## 11 atomic layers of N-terminated rocksalt TiN(111) between CsCl-type RuAl(110) leads, listed from the bottom up, matched at 6:10:6 surface cells, strained by up to 1.6%, each crystal's close-packed rows turned from the last one's by 19° then 19°
PBEsol + Landauer transport results
remark: the same calculation in r2SCAN missed its lab check on sharp joins of pure metals; an idealized interface
RA: 2.31 fΩ m²
1 − T̄ (T̄ = mean electron transmission probability): 76.0 %
conductance per area from the Landauer formula: 0.3282 ×10¹⁵ S/m²

## Σ11 (332)[1-10] symmetric tilt grain boundary in rock-salt TiN
r2SCAN + Landauer transport results
remark: this method missed its lab check on pure metals' clean boundaries; may not be converged
RA: 1.12 fΩ m²
1 − T̄ (T̄ = mean electron transmission probability): 59.4 %
conductance per area from the Landauer formula: 0.5322 ×10¹⁵ S/m²

## 3.2 Cl atoms per nm² between two CsCl-type RuAl(110) crystals, listed from the bottom up, close-packed rows parallel
PBEsol + Landauer transport results
remark: the same calculation in r2SCAN missed its lab check on sharp joins of pure metals; an idealized interface
RA: 0.757 fΩ m²
1 − T̄ (T̄ = mean electron transmission probability): 50.8 %
conductance per area from the Landauer formula: 0.6711 ×10¹⁵ S/m²

## Σ3 [11̄0] (772̄)/(1 1 10) asymmetrical tilt grain boundary in bcc niobium
r2SCAN + Landauer transport results
remark: this method missed its lab check; may not be converged
RA: 0.543 fΩ m²
average reflection probability R for electrons incident from the (772̄) grain: 49.8 %
average reflection probability R for electrons incident from the (1 1 10) grain: 51.8 %
conductance per area from the Landauer formula: 0.9347 ×10¹⁵ S/m²

## hcp Hf (325̄2) twin boundary
r2SCAN + Landauer transport results
remark: this method missed its lab check; a lower structure may exist; may depend on the cell's size
RA: 2.53 fΩ m²
1 − T̄ (T̄ = mean electron transmission probability): 56.7 %
conductance per area from the Landauer formula: 0.2238 ×10¹⁵ S/m²

## twin boundary on (411) in C11b WSi₂
PBEsol with spin–orbit coupling + Landauer transport results
remark: the same calculation in r2SCAN missed its lab check on pure metals' clean boundaries; sensitive to the cell, as the crystal has few channels; may not be converged
RA: 24.9 fΩ m²
1 − T̄ (T̄ = mean electron transmission probability): 77.0 %
conductance per area from the Landauer formula: 0.03096 ×10¹⁵ S/m²

## Σ19 (32-50)[0001] symmetric tilt grain boundary in hcp Ru
PBEsol + Landauer transport results
remark: the same calculation in r2SCAN missed its lab check; a lower structure may exist
RA: 0.411 fΩ m²
1 − T̄ (T̄ = mean electron transmission probability): 37.6 %
conductance per area from the Landauer formula: 0.9139 ×10¹⁵ S/m²

## the Σ57 (871)[-111] symmetric tilt grain boundary in fcc Cu
PBEsol + Landauer transport results
remark: the same calculation in r2SCAN missed its lab check; a lower structure may exist; may depend on the cell's size
RA: 0.0639 fΩ m²
1 − T̄ (T̄ = mean electron transmission probability): 6.96 %
conductance per area from the Landauer formula: 1.089 ×10¹⁵ S/m²

## CSL Σ=3 asymmetric tilt boundary in fcc Ir, with (557̄) of one grain facing (1̄1̄3) of the other and a common [11̄0] tilt axis
r2SCAN + Landauer transport results
remark: this method missed its lab check
RA: 0.508 fΩ m²
average reflection probability R for electrons incident from the (557̄) grain: 48.7 %
average reflection probability R for electrons incident from the (1̄1̄3) grain: 51.4 %
conductance per area from the Landauer formula: 0.9864 ×10¹⁵ S/m²

## 6.7 Cl atoms per nm² between two CsCl-type RuSi(110) crystals, listed from the bottom up, close-packed rows parallel
r2SCAN + Landauer transport results
remark: this method missed its lab check on sharp joins of pure metals; an idealized interface
RA: 7.90 fΩ m²
1 − T̄ (T̄ = mean electron transmission probability): 77.2 %
conductance per area from the Landauer formula: 0.09778 ×10¹⁵ S/m²

## intrinsic stacking fault on (1 1 1) with displacement vector 1/6[1 1 -2] in fcc Au
LAK + Landauer transport results
remark: the same calculation in r2SCAN missed its lab check
RA: 0.0563 fΩ m²
1 − T̄ (T̄ = mean electron transmission probability): 4.57 %
conductance per area from the Landauer formula: 0.8106 ×10¹⁵ S/m²

## asymmetric 38.8° grain boundary (-8 -11 10)/(16 -5 -2) (Σ95) in bcc Mo
r2SCAN + Landauer transport results
remark: this method missed its lab check
RA: 0.914 fΩ m²
average reflection probability R for electrons incident from the (8̄ 1̄1 10) grain: 52.2 %
average reflection probability R for electrons incident from the (16 5̄ 2̄) grain: 53.1 %
conductance per area from the Landauer formula: 0.5762 ×10¹⁵ S/m²